First-principles data

compound	space group	functional	result
magnesium indium telluride	P-42m	r2SCAN+rVV10	electron DOS effective mass 0.17 mₑ; effective density of states at the conduction band edge at 300 K 1.8e+18 cm^-3; splitting between the lowest and second-lowest conduction bands 0.00 eV; hole eff. mass 0.77 mₑ; valence band DOS mass 2.1 mₑ; effective density of states at the valence band edge at 300 K 7.5e+19 cm^-3
γ-zinc phosphate	-	r2SCAN	electron DOS effective mass 0.44 mₑ; effective density of states at the conduction band edge at 300 K 7.4e+18 cm^-3; splitting between the lowest and second-lowest conduction bands 2.15 eV; hole eff. mass 2.8 mₑ; valence band DOS mass 3.3 mₑ; effective density of states at the valence band edge at 300 K 1.5e+20 cm^-3
CaHfO3	R-3c	r2SCAN	electron DOS effective mass 0.68 mₑ; effective density of states at the conduction band edge at 300 K 1.4e+19 cm^-3; splitting between the lowest and second-lowest conduction bands 0.21 eV; hole eff. mass 1.0 mₑ; valence band DOS mass 0.93 mₑ; effective density of states at the valence band edge at 300 K 2.3e+19 cm^-3
cesium rubidium lead sulfide CsRbPbS₂	C2/m	r2SCAN+rVV10	electron DOS effective mass 1.1 mₑ; effective density of states at the conduction band edge at 300 K 2.9e+19 cm^-3; splitting between the lowest and second-lowest conduction bands 1.43 eV; hole eff. mass 1.8 mₑ; valence band DOS mass 3.8 mₑ; effective density of states at the valence band edge at 300 K 1.8e+20 cm^-3
As₃Br₄PSr₈	R-3m	r2SCAN+rVV10	electron DOS effective mass 1.0 mₑ; effective density of states at the conduction band edge at 300 K 2.6e+19 cm^-3; splitting between the lowest and second-lowest conduction bands 0.00 eV; hole eff. mass 2.8 mₑ; valence band DOS mass 4.2 mₑ; effective density of states at the valence band edge at 300 K 2.2e+20 cm^-3
RaGeTeO6	P-6c2	r2SCAN	electron DOS effective mass 0.44 mₑ; effective density of states at the conduction band edge at 300 K 7.4e+18 cm^-3; splitting between the lowest and second-lowest conduction bands 0.61 eV; hole eff. mass 2.3 mₑ; valence band DOS mass 3.7 mₑ; effective density of states at the valence band edge at 300 K 1.8e+20 cm^-3
zinc vanadium sulfide ZnV₄S₈	F-43m	r2SCAN	electron DOS effective mass 0.73 mₑ; effective density of states at the conduction band edge at 300 K 1.6e+19 cm^-3; energy of the next same-spin conduction band above the lowest conduction band 0.00 eV; energy of the opposite-spin conduction band minimum above the CBM 0.19 eV; hole eff. mass 4.5 mₑ; valence band DOS mass 12 mₑ
gold scandium sulfide AuScS₂	R-3m	r2SCAN	electron DOS effective mass 2.5 mₑ; effective density of states at the conduction band edge at 300 K 1e+20 cm^-3; splitting between the lowest and second-lowest conduction bands 0.72 eV; hole eff. mass 0.50 mₑ; valence band DOS mass 0.79 mₑ; effective density of states at the valence band edge at 300 K 1.8e+19 cm^-3
silver mercury aluminum sulfide AgHg₂AlS₄	I-42m	r2SCAN	electron DOS effective mass 0.14 mₑ; effective density of states at the conduction band edge at 300 K 1.4e+18 cm^-3; splitting between the lowest and second-lowest conduction bands 2.79 eV; hole eff. mass 1.7 mₑ; valence band DOS mass 5.6 mₑ; effective density of states at the valence band edge at 300 K 3.4e+20 cm^-3
thallium mercury technetium chloride Tl₂HgTcCl₈	P-1	r2SCAN+rVV10	electron DOS effective mass 9.0 mₑ; effective density of states at the conduction band edge at 300 K 6.8e+20 cm^-3; energy of the next same-spin conduction band above the lowest conduction band 0.00 eV; hole eff. mass 3.8 mₑ; valence band DOS mass 5.8 mₑ; effective density of states at the valence band edge at 300 K 3.5e+20 cm^-3
Cs2AuNbS4	Fddd	r2SCAN+rVV10	electron DOS effective mass 1.8 mₑ; effective density of states at the conduction band edge at 300 K 5.9e+19 cm^-3; splitting between the lowest and second-lowest conduction bands 0.06 eV; hole eff. mass 1.5 mₑ; valence band DOS mass 2.4 mₑ; effective density of states at the valence band edge at 300 K 9.1e+19 cm^-3
silver aluminum fluoride Ag₅AlF₈	I-4	r2SCAN	electron DOS effective mass 0.55 mₑ; effective density of states at the conduction band edge at 300 K 1e+19 cm^-3; splitting between the lowest and second-lowest conduction bands 3.33 eV; hole eff. mass 14 mₑ; valence band DOS mass 11 mₑ; effective density of states at the valence band edge at 300 K 9.7e+20 cm^-3
rubidium potassium lithium bromide Rb₂KLiBr₄	Imma	r2SCAN+rVV10	electron DOS effective mass 0.39 mₑ; effective density of states at the conduction band edge at 300 K 6e+18 cm^-3; splitting between the lowest and second-lowest conduction bands 0.98 eV; hole eff. mass 3.4 mₑ; valence band DOS mass 5.8 mₑ; effective density of states at the valence band edge at 300 K 3.5e+20 cm^-3
C12H16ClN5O2S	P-1	r2SCAN+rVV10	electron DOS effective mass 12 mₑ; effective density of states at the conduction band edge at 300 K 9.8e+20 cm^-3; splitting between the lowest and second-lowest conduction bands 0.17 eV; valence band DOS mass 15 mₑ; effective density of states at the valence band edge at 300 K 1.5e+21 cm^-3; energy separation ΔE to the next valence band 0.20 eV
indium plutonium tin chloride InPuSn₂Cl₈	P-1	r2SCAN+rVV10	electron DOS effective mass 11 mₑ; effective density of states at the conduction band edge at 300 K 8.7e+20 cm^-3; energy of the next same-spin conduction band above the lowest conduction band 0.00 eV; energy of the opposite-spin conduction band minimum above the CBM 1.33 eV; valence band DOS mass 19 mₑ; effective density of states at the valence band edge at 300 K 2.1e+21 cm^-3
francium copper fluoride Fr₃CuF₆	P-1	r2SCAN	electron DOS effective mass 45 mₑ; effective density of states at the conduction band edge at 300 K 7.7e+21 cm^-3; energy of the next same-spin conduction band above the lowest conduction band 0.00 eV; hole eff. mass 24 mₑ; valence band DOS mass 29 mₑ; effective density of states at the valence band edge at 300 K 3.9e+21 cm^-3
lithium nickel chromium sulfide Li₃NiCr₃S₈	R-3m	r2SCAN	electron DOS effective mass 0.75 mₑ; effective density of states at the conduction band edge at 300 K 1.6e+19 cm^-3; energy of the next same-spin conduction band above the lowest conduction band 0.02 eV; hole eff. mass 2.0 mₑ; valence band DOS mass 3.7 mₑ; effective density of states at the valence band edge at 300 K 1.8e+20 cm^-3
rubidium strontium magnesium fluoride Rb₃SrMg₂F₉	P-3m1	r2SCAN	electron DOS effective mass 0.49 mₑ; effective density of states at the conduction band edge at 300 K 8.6e+18 cm^-3; splitting between the lowest and second-lowest conduction bands 1.92 eV; hole eff. mass 6.6 mₑ; valence band DOS mass 18 mₑ; effective density of states at the valence band edge at 300 K 1.8e+21 cm^-3
C₉H₃FMn₂O₆	C2/c	r2SCAN+rVV10	electron DOS effective mass 5.8 mₑ; effective density of states at the conduction band edge at 300 K 3.5e+20 cm^-3; energy of the next same-spin conduction band above the lowest conduction band 0.00 eV; hole eff. mass 6.5 mₑ; valence band DOS mass 7.6 mₑ; effective density of states at the valence band edge at 300 K 5.3e+20 cm^-3
BrDyHI	R3m	r2SCAN+rVV10	electron DOS effective mass 4.4 mₑ; effective density of states at the conduction band edge at 300 K 2.3e+20 cm^-3; splitting between the lowest and second-lowest conduction bands 0.43 eV; hole eff. mass 0.98 mₑ; valence band DOS mass 2.3 mₑ; effective density of states at the valence band edge at 300 K 8.5e+19 cm^-3
rubidium calcium uranium oxide Rb₄CaU₃O₁₂	Im-3m	r2SCAN	electron DOS effective mass 20 mₑ; effective density of states at the conduction band edge at 300 K 2.3e+21 cm^-3; splitting between the lowest and second-lowest conduction bands 0.00 eV; hole eff. mass 3.0 mₑ; valence band DOS mass 7.2 mₑ; effective density of states at the valence band edge at 300 K 4.9e+20 cm^-3
lanthanum americium iodide LaAmI₄	C2/c	r2SCAN+rVV10	electron DOS effective mass 3.1 mₑ; effective density of states at the conduction band edge at 300 K 1.4e+20 cm^-3; energy of the next same-spin conduction band above the lowest conduction band 0.00 eV; hole eff. mass 0.37 mₑ; valence band DOS mass 2.2 mₑ; effective density of states at the valence band edge at 300 K 8.2e+19 cm^-3
yttrium gold oxide YAu₂O₄	C2/c	r2SCAN	electron DOS effective mass 4.3 mₑ; effective density of states at the conduction band edge at 300 K 2.2e+20 cm^-3; energy of the next same-spin conduction band above the lowest conduction band 0.00 eV; hole eff. mass 8.0 mₑ; valence band DOS mass 9.2 mₑ; effective density of states at the valence band edge at 300 K 7e+20 cm^-3
lanthanum nickel titanium oxide La₂NiTiO₆	R-3	r2SCAN+U	electron DOS effective mass 16 mₑ; effective density of states at the conduction band edge at 300 K 1.6e+21 cm^-3; energy of the next same-spin conduction band above the lowest conduction band 0.00 eV; hole eff. mass 3.6 mₑ; valence band DOS mass 4.5 mₑ; effective density of states at the valence band edge at 300 K 2.4e+20 cm^-3
B₂O₄Pd	I-42d	r2SCAN	electron DOS effective mass 1.5 mₑ; effective density of states at the conduction band edge at 300 K 4.5e+19 cm^-3; splitting between the lowest and second-lowest conduction bands 0.65 eV; hole eff. mass 4.4 mₑ; valence band DOS mass 5.6 mₑ; effective density of states at the valence band edge at 300 K 3.3e+20 cm^-3
Au₂ClCs₆H₃	C2/m	r2SCAN+rVV10	electron DOS effective mass 0.92 mₑ; effective density of states at the conduction band edge at 300 K 2.2e+19 cm^-3; splitting between the lowest and second-lowest conduction bands 0.63 eV; hole eff. mass 1.0 mₑ; valence band DOS mass 0.90 mₑ; effective density of states at the valence band edge at 300 K 2.2e+19 cm^-3
barium aluminum fluoride Ba₂AlF₇	C2/c	r2SCAN	electron DOS effective mass 0.54 mₑ; effective density of states at the conduction band edge at 300 K 9.8e+18 cm^-3; splitting between the lowest and second-lowest conduction bands 0.99 eV; hole eff. mass 20 mₑ; valence band DOS mass 16 mₑ; effective density of states at the valence band edge at 300 K 1.6e+21 cm^-3
Cs2Na3InO4	P21/c	r2SCAN	electron DOS effective mass 0.37 mₑ; effective density of states at the conduction band edge at 300 K 5.6e+18 cm^-3; splitting between the lowest and second-lowest conduction bands 1.16 eV; hole eff. mass 4.9 mₑ; valence band DOS mass 12 mₑ; effective density of states at the valence band edge at 300 K 9.9e+20 cm^-3
RbKHgCl4	P21/m	r2SCAN+rVV10	electron DOS effective mass 0.68 mₑ; effective density of states at the conduction band edge at 300 K 1.4e+19 cm^-3; splitting between the lowest and second-lowest conduction bands 0.60 eV; hole eff. mass 1.6 mₑ; valence band DOS mass 7.7 mₑ; effective density of states at the valence band edge at 300 K 5.3e+20 cm^-3
zinc manganese nitride Zn₂MnN₃	Cmc2₁	r2SCAN	electron DOS effective mass 2.7 mₑ; effective density of states at the conduction band edge at 300 K 1.1e+20 cm^-3; energy of the next same-spin conduction band above the lowest conduction band 0.17 eV; hole eff. mass 2.2 mₑ; valence band DOS mass 3.6 mₑ; effective density of states at the valence band edge at 300 K 1.7e+20 cm^-3
C₄H₉N	P2₁/c	r2SCAN+rVV10	electron DOS effective mass 1.3 mₑ; effective density of states at the conduction band edge at 300 K 3.5e+19 cm^-3; splitting between the lowest and second-lowest conduction bands 0.71 eV; hole eff. mass 3.4 mₑ; valence band DOS mass 5.1 mₑ; effective density of states at the valence band edge at 300 K 2.9e+20 cm^-3
barium phosphide BaP₁₀	Cmc2₁	r2SCAN	electron DOS effective mass 3.8 mₑ; effective density of states at the conduction band edge at 300 K 1.8e+20 cm^-3; splitting between the lowest and second-lowest conduction bands 0.00 eV; hole eff. mass 1.0 mₑ; valence band DOS mass 1.6 mₑ; effective density of states at the valence band edge at 300 K 4.9e+19 cm^-3